Computed values

- half-Heusler TaCoSb: PBE DOS near E_F (about ±0.2 eV) 1.087 states/eV per atom, average band velocity magnitude at E_F 2.842 10⁵ m/s
- Ca4Te3Se (Pm-3m), Bi substituting for Ca (next to 2 Se and 4 Te), 6.25% Bi: PBEsol (remark: doubtful: the moment doesn't fit the electron count, so bands are partly filled on this k-mesh) total spin magnetic moment of the cell 0.778 Bohr magnetons, maximum site-projected spin moment 0.189 Bohr magnetons
- GeSi2N4 (Pm, No. 6), neutral N monovacancy (site 3 of 8), 28-atom cell: PBEsol (remark: doubtful) total spin magnetic moment of the cell 0.500 Bohr magnetons, maximum site-projected spin moment 0.048 Bohr magnetons
- TaNbCo4 (F-43m), Ti substituting for Ta, 1 in 4: PBEsol unit-cell parameter a 6.626 Å, average nearest-neighbor distance at the 16-coordinate dopant site 2.768 Å, volumetric strain based on volume per atom -0.475 %
- FeB4 (Pnnm), Co substituting for Fe, 1 in 8: PBE DOS near E_F (about ±0.4 eV) 0.360 states/eV per atom
- ordered MgSi0.5Ge0.5O3 (Cm, No. 8): rigid-ion Morse (force field) volume per atom 9.9 Å³/atom
- Li2ZrN2 (P-3m1, No. 164): HSE06@PBE computed bandgap energy 2.99 eV
- L12 FeCu3: EAM (force field) (remark: not the ground state) G_Hill 40.47 GPa, E_VRH 110.0 GPa, highest phonon frequency at q = 0 for the cell used in the calculation 273.2 1/cm, alloy formation energy referenced to the Fm-3m phases of iron and copper 7.064 meV/atom, VRH Poisson's ratio 0.359
- GeCrTe3 (R-3), sheet, 2 layers: HSE06 ionisation energy 5.22 eV
- ordered Li2Ge0.5Si0.5S3 (Cm, No. 8), Mg on the Li site (site 2 of 2), 1 in 12: SevenNet-0 (machine-learned potential) ΔE_sub -0.46 eV
- ordered In0.75Ga0.25Se0.75S0.25 (P3m1, No. 156), neutral Se on the S site, 32-atom cell, from the pure elements: MACE-MPA-0+D3(BJ) (machine-learned potential) formation energy 0.13 eV
- Sr2ZrSnO6 (Fm-3m, No. 225): MACE-MPA-0 (machine-learned potential) volume per atom 14.3 Å³/atom
- NbV2MoO6 (R3, No. 146), Zr on the Nb site, 1 in 4: PBEsol (remark: doubtful) unit-cell parameter a 4.883 Å, unit-cell edge length c 15.12 Å, average nearest-neighbor distance at the 6-coordinate dopant site 2.097 Å, volumetric strain based on volume per atom 1.019 %
- ordered In0.4Ga0.2Al0.4P (Cm, No. 8), S on the P site (site 3 of 5), 1 in 15: LDA computed maximum gap around the Fermi energy 0.628 eV, computed electronic gap between occupied and empty levels 0.000 eV
- lautite (CuAsS), neutral S on the Cu site, 24-atom cell, from the pure elements: PET-MAD-S 1.6 (machine-learned potential) formation energy 2.25 eV
- Zr, (111) film, about 10 Å thick, with Ta for the outermost Zr: PBEsol vacuum work function 4.62 eV
- Ga3Al2As5 (R3m): PBE computed maximum gap around the Fermi energy 0.588 eV, computed electronic gap between occupied and empty levels 0.588 eV [experiment: Al0.40Ga0.60As (alloy, F-43m): band gap 1.92 eV (film, 296 K, band-edge photoluminescence peak energy, composition by AES)]
- CuGaSSe (Cc, No. 9): PBE electron effective mass 0.09 m_e
- LiNbO3-type GaFeO3: PET-OMat-S (machine-learned potential) (remark: not the ground state) volume per atom 10.4 Å³/atom
- IrNiGeSi (Pmn2_1, No. 31): WC DOS near E_F (about ±0.2 eV) 0.191 states/eV per atom
- InGaO3 (P63/mmc), neutral In vacancy, 30-atom cell, from the pure elements: PBE formation energy 8.57 eV
- ordered CdS0.5Se0.5 (Pmn2_1, No. 31), (100) slab, 6.3 Å film: r2SCAN ionisation energy 5.99 eV
- HgMg2SeTe2 (Imm2, No. 44), (100) slab, 4.5 Å film: PBEsol computed E_g (direct) 1.852 eV
- Li6SbBi (R-3m, No. 166), neutral Sb monovacancy, under -0.5% of biaxial strain in the (0001) plane ({111} on the underlying cubic axes), 32-atom cell: B3LYP (remark: doubtful) computed maximum gap around the Fermi energy 0.374 eV
- vacancy-ordered double perovskite Cs2PtBr6, (110) slab, 3.9 Å film: PET-OMAD-S (machine-learned potential) surface formation energy 0.10 J/m^2
- tetragonal Zr2Fe, (101) slab, 8.3 Å film: PBEsol DOS near E_F (about ±0.2 eV) 1.260 states/eV per atom
- WMoTe4 (P21/m), P substituting for Te (site 4 of 4), 12.5% P: r²SCAN+D3(BJ) DOS near E_F (about ±0.4 eV) 0.351 states/eV per atom
- TaNbCN (P3m1), Zr substituting for Nb, 25% Zr: PBEsol DOS near E_F (about ±0.4 eV) 0.392 states/eV per atom
- L1₁-ordered PtCu, (10-10) slab, 3.9 Å film: BLYP DOS near E_F (about ±0.2 eV) 0.783 states/eV per atom
- WCrN2 (I4mm, No. 107), (110) slab, 7.8 Å film: LDA (remark: doubtful) DOS near E_F (about ±0.2 eV) 0.597 states/eV per atom
- TaMoS4 (P-6m2, No. 187): rSCAN DOS near E_F (about ±0.4 eV) 0.321 states/eV per atom
- Pt3PdGeSi3 (Pm): PBEsol DOS near E_F (about ±0.4 eV) 0.253 states/eV per atom, G_Hill 69.97 GPa, E_VRH 186.0 GPa, VRH Poisson's ratio 0.329